compound; symmetry; case; functional; remark; result
Si(100)-2×1:H, with a single H on every dimer atom; -; reaction Si-H* + MoOF4 → Si-(MoOF4·H)*, supercell area of 1.18 nm²; HSE06-D3(BJ)//r²SCAN+rVV10; "r2SCAN+rVV10 missed its lab check on barriers; an electron probably moves on adsorption; its electronic state is in doubt"; activation barrier from the adsorbed state 1.28 eV
complex of one oxygen vacancy and 2 additional hydrogen atoms near the boundary between an amorphous Al2O3 film and bixbyite-phase In2O3(001); -; 1.9 angstroms inside the Al2O3 (amorphous) from interface 1; HISS; "one site in one model; shallow levels aren't counted; the passivant doesn't stay bonded at the defect; includes a wider rearrangement of the stack"; "equilibrium charge state (EF at the VBM of bixbyite-phase In2O3) 4 e; ground-state defect charge q for εF at the conduction-band minimum of In2O3 (bixbyite) 2 e"
HCN* → CN* + H* on the Si-terminated tetragonal WSi2(112) surface; -; -; rev-vdW-DF2; "this method missed its lab check; the surface itself rearranges"; activation energy from the adsorbed reactant 1.32 eV
cubic BAs; F-43m; La on B's site, neutral, La relaxed off the site, 1e20 defects/cm³; r²SCAN + T-matrix and Boltzmann transport; "this method missed its lab check; rough, as an atom is too loosely held to be harmonic; its structure depends on the supercell's size"; "mean phonon-defect scattering rate at 1.5 THz (mass perturbation only) 0.89 ns⁻¹; mean phonon-defect scattering rate at 2 THz (mass perturbation only) 3.9 ns⁻¹; mean phonon-defect scattering rate at 3 THz (mass perturbation only) 71 ns⁻¹; mean phonon-defect scattering rate at 4 THz (mass perturbation only) 130 ns⁻¹; mean phonon-defect scattering rate at 6 THz (mass perturbation only) 38 ns⁻¹; mean phonon-defect scattering rate at 8 THz (mass perturbation only) 60 ns⁻¹"
amorphous SiO2 surface bearing 4.1 OH groups per nm²; -; "MoOCl4 adsorbed on a full inhibitor layer of trimethoxy(propyl)silane (bound by Si(nPr)(OMe)3 + H* → SiC5H13O2* + CH4O; 2.8 per nm²), supercell area of 1.45 nm²"; transition-state theory on optB88-vdW//r²SCAN+rVV10; "not checked against measurements; one patch of a glass that a learned potential made; the slab has a lower form; with estimated vibrations"; "base-10 logarithm of the rate constant for desorption of the intact molecule in s⁻¹ at 250 °C 11.5; base-10 logarithm of the rate constant for desorption of the intact molecule in s⁻¹ at 400 °C 12.7"
InGaZnO4; P2/m; Zn on In's site, Ga and Zn ordered in rows, charge -1, on the In site with 6 O at 2.15 to 2.21 Å, atom: In with 6 O at 2.16 to 2.24 Å, 3.2 Å from the defect; PBEsol ΔSCF on r²SCAN geometries; such values missed their lab check, which had only other elements; "In 3d XPS chemical shift vs. the equivalent site in the defect-free crystal -0.36 eV; In 3d core-level binding energy shift relative to the average over In sites in the perfect crystal -0.34 eV"
hydroxylated α-Al2O3(0001) surface (15.3 bridging OH nm⁻²); -; "reaction O-AlMe2* + H2O2 → O-AlMe(OMe)* + H2O (oxidant's insertion; following O-H* + AlMe3 → O-AlMe2* + CH4; the grafted Al is bonded to one O and one OH of the surface), surface supercell of 1.37 nm²"; r²SCAN+rVV10; -; "d(Al–O) at the TS (bond formed) 1.96 angstrom; d(C–O) at the TS (bond formed) 2.41 angstrom; d(H–O) at the TS (bond formed) 1.97 angstrom; TS bond length of the Al–C bond that is cleaved 2.11 angstrom; d(O–O) at the TS (bond cleaved) 1.68 angstrom; TS bond length of the O–H bond that is cleaved 0.98 angstrom"
additional tin atom in the amorphous Si3N4 matrix; -; in the 0 charge state, mean over the most stable site of each cell; PBEsol on r²SCAN geometries; "not checked against measurements; a learned potential made the glass; the guest binds to a flaw of the glass in some cells; this method may prefer other sites"; "dissolution energy relative to bulk Sn 1.46 eV; E_sol (ref. free Sn atom) -2.10 eV"